Computed values

Formula & Symmetry & System & Method & Remark & Result \\
\hline
a-HfO2 with OH coverage of 6.7 nm⁻² & - & S atom (in CH3O3S; bonded to 3 O and C) of reacted MeSO3H (split into CH3O3S (on Hf) and H (on O)), adsorbed at an areal density of 0.84/nm² & HSE06 ΔSCF on r²SCAN+rVV10 geometries & not checked against measurements; one small patch, and a learned potential made the glass; other products may be lower & S 2p3/2 XPS chemical shift vs. gas-phase CH3SO3H (S bonded to 3 O and C) -2.10 eV \\
one hafnium atom on free-standing monolayer 1H-WSe2 with one tungsten vacancy & - & relaxed adsorption configuration, approached from below & r²SCAN+rVV10 & - & QTAIM charge of Hf 1.86 e; local magnetic moment on the Hf atom from Hirshfeld partitioning 0.19 μB; total spin magnetic moment 2 μB; shortest hafnium–selenium distance 2.61 Å; shortest hafnium–tungsten distance 3.30 Å \\
InGaZnO4 in the amorphous state & - & In atom (neighbours O at 2.10, 2.13, 2.15, 2.23, 2.26 and 2.40 Å; nearest metal Zn at 3.07 Å; 4.02 Å from the defect) at an O vacancy holding one H (charge 0; as H on metal; the missing O was bonded to 1 In, 1 Ga and 1 Zn; nearest metals Ga at 1.6 Å, In at 1.8 Å, Ga at 2.6 Å, Ga at 3.5 Å and Ga at 3.6 Å) & DFT-r2SCAN & a learned potential made the glass; the structure isn't a minimum in HSE06; this form is never the stable one in HSE06 & integrated s spin density within the atom's PAW sphere 0.002 electrons; np↑ − np↓ within the atomic PAW sphere 0.002 electrons; d-orbital spin population in the atom's PAW sphere 0.001 electrons \\
shorted MIM capacitor with a wurtzite Al0.67Sc0.33N(0001) dielectric and Al(111) electrodes & - & 8 cation planes thick, ordered alloy with zigzag chains of the rarer cation, fcc Al strained to fit the film, abrupt single-domain model, with 2/3 N added for each outermost cation at its top interface, at the top electrode & RPBE on r²SCAN+rVV10 geometries & the same calculation in r2SCAN+rVV10 missed its lab check; an electrode reconstructed; includes any change in the interface's bonding & change in the interfacial barrier EC − EF on ferroelectric switching (P away from minus toward the electrode) 0.00 eV \\
aqueous-phase scission of the hafnium–oxygen bond in Hf(OH)3-OHf(OH)3 (a molecular model for HfO2) by the OH⁻ ion & - & with 3 extra water molecules treated explicitly, 1 mol L⁻¹ etchant, via hydrolysis & PBE0-D3(BJ)/SMD//B3LYP-D4 & this method missed its lab check; the change with temperature is unreliable; the metal has fewer neighbors than in many solids, so may react far more easily than its film; the metal may hold too few waters; ωB97M-V's barriers on metals are below measured ones; forms with a further bridge, which can be much lower, were left out & common logarithm of the transition-state theory (TST) rate per bond per second in 1 molar etchant at 80 °C 5.5 \\
polar orthorhombic (Pca21) ZrO2 with Er on 6.25% of the cation sites and compensating vacancies on 1.56% of the O sites & - & zero stress, one Zr30Er2O63 special quasirandom structure (SQS) & r²SCAN+rVV10 & - & density (ρ) 6.185 g/cc; ω_eff of the polar phonons 299 cm⁻¹ \\
hexagonal BN & - & Mg interstitial (Mg_i) & DD-RSH-CAM & a lower state may be missing; the carriers may be the host's own; this method missed its lab check on levels & ZPL position for hole capture by a center of charge +1 4.65 eV; relaxation energy for hole capture in charge state +1 1.39 eV; average vibrational quantum for hole capture by a center of charge +1 107 meV; lower limit of the Huang-Rhys parameter for hole capture at q = +1 13.1; crossing-point barrier for nonradiative multiphonon hole capture by the center in charge state +1 1.90 eV; free-to-bound emission peak (radiative hole capture, initial q = +1) 3.26 eV \\
antipolar Pbca phase of Hf0.5Zr0.5O2 with Zn substituted on 3.12% of the cation sites and 1.56% of the O sites vacant for charge compensation & - & zero stress, one Zr16Hf15ZnO63 special quasirandom structure (SQS) & r²SCAN+rVV10 & not checked against measurements & relative energy (polar Pca2_1 phase = 0) -12.2 meV per formula unit \\
rutile-type TiO2–ZrO2 superlattice with (001) interfaces & - & 1 and 1 cation planes in turn, stress-free, space group Cmc21, the ideal rutile cell's axes a ≤ b & PBEsol on r²SCAN+rVV10 geometries & this method missed its lab check & electronic dielectric constant along a 5.78; b-axis optical permittivity 5.78; high-frequency relative permittivity parallel to the c axis 6.11 \\
gas-phase ion-pair formation e⁻ + GaF3(thf) → GaF2(thf)⁺ + F⁻ + e⁻ & - & thf: tetrahydrofuran & r²SCAN-D4//ωB97X-D3(BJ) & not checked against measurements & thermodynamic threshold (T = 0 K) 9.10 eV \\
homogeneous gas reaction RuO4 + H2O → RuO3(OH)2 (addition route) & - & - & ωB97M-V//ωB97X-D3(BJ) & - & Eckart tunneling correction factor for the highest transition state at 100 °C 2.2; Eckart tunneling correction factor for the highest transition state at 200 °C 1.6; Eckart tunneling correction factor for the highest transition state at 300 °C 1.4; Eckart tunneling correction factor for the highest transition state at 400 °C 1.3 \\
amorphous InZnO_x (In/Zn = 1/3) & - & O atom (bonded to 2 In and 2 Zn; 3.27 Å from the defect) at an O vacancy holding one H (charge -1; as H on metal; the missing O was bonded to 1 In and 3 Zn; nearest metals In at 1.4 Å, Zn at 1.8 Å, Zn at 2.1 Å, Zn at 2.7 Å and Zn at 3.3 Å) & LAK on r²SCAN geometries & such values missed their lab check; a learned potential made the glass; it may ionize in a larger cell; metals trap two of the electrons, and in HSE06 such forms are almost never as stable as charge +1 & ¹⁷O quadrupole coupling constant (C_Q) 2.59 MHz \\
amorphous SiO2 with 4.1×10¹⁴ OH/cm² & - & reaction O-[C4H12NSi]* + MoO2Cl2 → O-MoOCl2(O[C4H12NSi])* at a full inhibitor layer of bis(dimethylamino)dimethylsilane (bound by SiMe2(NMe2)2 + H* → SiC4H12N* + C2H7N; 2.1 per nm²), less one molecule per cell,, 1.45 nm² slab cell, gas phase at 10 Pa & transition-state theory on rev-vdW-DF2//r²SCAN+rVV10 & not checked against measurements; from a constrained structure, not a true saddle; one patch of a glass that a learned potential made; the product can fall back, so it assumes a further step that takes 1 s; the reference layer relaxed to a lower form; the slab has a lower form; with estimated vibrations & log10(net TOF / s⁻¹) at 250 °C, without competing reactions -11.7; log10(net TOF / s⁻¹) at 400 °C, without competing reactions -12.1; log10(net TOF / s⁻¹) at 550 °C, without competing reactions -12.4 \\
4H-SiC & P63mc, No. 186 & vacancy–H complex (V_C–H_i), most stable configuration of each charge state & DFT-r2SCAN & not checked against measurements & charge-state transition level (3+/1+) referenced to the VBM 0.43 eV; pressure coefficient of ε(+3/+1) − EV -6 meV/GPa; d[EC − ε(+3/+1)]/dP 8 meV/GPa \\
gaseous Fe(OH) & - & name: hydroxoiron & binary-encounter-Bethe (BEB) theory on Hartree-Fock orbitals with an ωB97M-V threshold & not checked against measurements; Hartree-Fock's electronic state may differ from DFT's; a ground state's spin is unsure & total electron-impact ionization cross section at 8 eV 0.0877 Å²; total electron-impact ionization cross section at 10 eV 0.482 Å²; total electron-impact ionization cross section at 12 eV 0.816 Å²; total electron-impact ionization cross section at 15 eV 1.51 Å²; total electron-impact ionization cross section at 20 eV 2.55 Å²; total electron-impact ionization cross section at 30 eV 3.97 Å² \\
H-covered Si(100)-p(2×1) with all dimers doubly occupied (one H per dimer Si) & - & C atom (in COS; bonded to O and S, and to Si of the surface) of reacted COS (inserted into a surface Si-Si bond), adsorbed at an areal density of 0.85/nm² & HSE06 ΔSCF on r²SCAN+rVV10 geometries & its lab check passed, but had no case like this; other products may be lower; less sure, as electrons probably drifted into a level that the hole pulls down & C 1s binding energy (referenced to the vacuum level of the adsorbate-free surface, calibrated to one measured line) 291.44 eV \\